Computed values

- C36H34N4O4 in P-1: r²SCAN + SOC valence spin splitting 0.00 meV, valence spin splitting coefficient α 0.00 eV Å, conduction spin splitting 0.00 meV, conduction spin splitting coefficient α 0.00 eV Å
- Pd21Y2Si6 in Fm-3m: DFT (r2SCAN) permittivity at 633 nm (ε1) -5.3, permittivity at 633 nm (ε2) 20
- CrRbI3 in C2/c: hybrid DFT (HSE06) calculated least direct gap 2.42 eV, calculated band gap with spin-orbit coupling 2.30 eV
- Nb3NiRu2 in Cmmm: DFT (r2SCAN) plasma frequency 2.79 eV, rms Fermi velocity 3.10 ×10⁵ m/s, resistivity times mean free path 21.2 ×10⁻¹⁶ Ω m², lowest plasma frequency 2.14 eV, highest plasma frequency 3.58 eV, resistivity times mean free path along best axis 13.6 ×10⁻¹⁶ Ω m²
- PtRhHf2 in Pmc21: DFT (r2SCAN) mean interband ε2 from 800 to 2500 nm 34
- lanthanum manganese oxide (LaMnO3) in P63/mmc: r²SCAN+U interband ε2 (3 eV) 1.2, interband ε2 (5 eV) 3.6
- AgCuCs4P2 in C2/m: r²SCAN+rVV10 formation energy -0.43 eV per atom
- magnesium monoxide (MgO) in R-3m: r²SCAN + SOC r2SCAN gap with the coupling 4.99 eV; vs experimental value: MgO (Fm-3m): band gap 7.7 eV (approximate)
- Bi2Ba2RbO7 in I4mm: DFT (r2SCAN) volume 17.2 Å³ per atom
- GeAsS in Pnna: r²SCAN+rVV10 bulk modulus 29 GPa
- Mo3V in Fm-3m: DFT (r2SCAN) shear modulus 109 GPa, Young's modulus 287 GPa, Poisson ratio 0.31, density 9.38 g/cm³, hydrostatic bulk modulus 258 GPa, universal anisotropy index 0.43
- Pu2ScLi3Te6 in C2/m: r²SCAN+rVV10 mean Bader charge (Li) 0.90 e, mean Bader charge (Sc) 1.71 e, mean Bader charge (Pu) 1.59 e, mean Bader charge (Te) -1.27 e
- MgYCsS3 in Cmcm: r²SCAN+rVV10 nearest neighbours (Mg–S) 2.39 Å, nearest neighbours (Y–S) 2.76 Å, nearest neighbours (Cs–S) 3.53 Å
- RaAu2F12 in P-4m2: r²SCAN+rVV10 electrons per atom (filled shells, Au 5d) 7.9, band centre from the valence band top (filled shells, Au 5d) -5.13 eV, electrons per atom (filled shells, F 2p) 5.5, band centre from the valence band top (filled shells, F 2p) -2.19 eV
- Sn2BiKBr8 in P2/m: r²SCAN+rVV10 electron density of states mass 1.4 m_e, effective density of conduction states at 300 K 4.3e+19 per cm³, distance to the next conduction band 0.22 eV, hole mass 0.66 m_e, hole density of states mass 0.65 m_e, effective density of valence states at 300 K 1.3e+19 per cm³
- Ir4Pt in Immm: DFT (r2SCAN) interband ε2 (0.5 eV) 196, interband ε2 (0.75 eV) 97, interband ε2 (1 eV) 57, interband ε2 (1.25 eV) 42, interband ε2 (1.5 eV) 37, interband ε2 (2 eV) 31